* Ni(CH2CHCH2)2(ads) on (Ni,Si)-terminated NiSi(111) with preadsorbed Ni (7.8 nm⁻²), 1.16 nm² surface supercell: optB88-vdW//rev-vdW-DF2 (remark: the same calculation in rev-vdW-DF2 missed its lab check on clean surfaces; an adsorbed state may be short-lived; it binds differently on the clean surface) change in E_ads with respect to the pristine surface (positive = less strongly bound) -0.59 eV
* HCO adsorbed on Mo(110) already carrying 2.9 (CH3)3CN adsorbates per square nanometre, 1.75 nm² surface supercell: optB88-vdW//rev-vdW-DF2 (remark: the same calculation in rev-vdW-DF2 missed its lab check on clean surfaces; the clean surface's cell may differ in width) change in E_ads with respect to the pristine surface (positive = less strongly bound) 0.34 eV
* CH3* on Ru(10-15) at an EtCp precoverage of 1.8 nm⁻², 1.69 nm² surface supercell: rev-vdW-DF2 (remark: this method missed its lab check on clean surfaces; the clean surface's cell may differ in width) change in E_ads with respect to the pristine surface (positive = less strongly bound) 0.14 eV
* Rh(EtCp)(chd) adsorbed on Rh(111) precovered with 7.6 O per nm², 1.57 nm² cell, chd: 1,3-cyclohexadiene: rev-vdW-DF2 (remark: this method missed its lab check on clean surfaces; the layer rearranges into a lower form than its reference; includes a transfer of charge that depends on the cell, and is probably overstated; the layer has a lower arrangement that the search missed; the search may have missed a lower arrangement of the layer; it binds differently on the clean surface) change in E_ads with respect to the pristine surface (positive = less strongly bound) 0.26 eV
* N2H4* on Ir(211) at an EtCp precoverage of 1.6 nm⁻², 1.82 nm² surface supercell: r²SCAN+rVV10//rev-vdW-DF2 (remark: the same calculation in rev-vdW-DF2 missed its lab check on clean surfaces; the clean surface's cell may differ in width) change in E_ads with respect to the pristine surface (positive = less strongly bound) 0.46 eV
* H2 adsorbed on silicon-terminated IrSi(011) (lattice axes b < a < c) with a precoverage of 8.9 Cl per nm², 1.57 nm² surface supercell: optB88-vdW//rev-vdW-DF2 (remark: the same calculation in rev-vdW-DF2 missed its lab check on clean surfaces; it binds differently on the clean surface) change in E_ads with respect to the pristine surface (positive = less strongly bound) 0.06 eV
* SiH3CH3 adsorbed on Si-terminated tetragonal MoSi2(112) precovered with 3.6 (Cp) per nm², 1.65 nm² surface supercell: r²SCAN+rVV10//rev-vdW-DF2 (remark: the same calculation in rev-vdW-DF2 missed its lab check on clean surfaces; the search may have missed a lower arrangement of the layer; the clean surface's cell may differ in width) change in E_ads with respect to the pristine surface (positive = less strongly bound) 0.00 eV
* SiH4 adsorbed on Si-terminated NbSi2(10-12) with 13.7 × 10¹⁴ atoms/cm² of predeposited Si, 1.53 nm² surface supercell: r²SCAN+rVV10//rev-vdW-DF2 (remark: the same calculation in rev-vdW-DF2 missed its lab check on clean surfaces; an adsorbed state may be short-lived; the layer has a lower arrangement that the search missed; it binds differently on the clean surface) change in E_ads with respect to the pristine surface (positive = less strongly bound) 0.64 eV